Calculated properties

Q: What does rev-vdW-DF2 give for chd adsorbed on Ru(0001) precovered with 1.3 cod per nm² (1.59 nm² cell, chd: 1,3-cyclohexadiene, cod: 1,5-cyclooctadiene) (remark: this method missed its lab check on clean surfaces; an adsorbed state may be short-lived; the clean surface's cell may differ in width)?
A: The change in adsorption energy from the clean surface (positive if weaker) is 0.43 eV.

Q: What does r²SCAN+rVV10//rev-vdW-DF2 give for IrCp(CO)2 adsorbed on Ir(211) precovered with 7.7 O per nm² (surface cell area 1.82 nm²) (remark: the same calculation in rev-vdW-DF2 missed its lab check on clean surfaces; an adsorbed state may be short-lived; an adsorbate's ring lies on the surface, and has nearly left its metal; a pose with a barely broken bond is lower; it may split as it lands)?
A: The change in adsorption energy from the clean surface (positive if weaker) is 2.65 eV.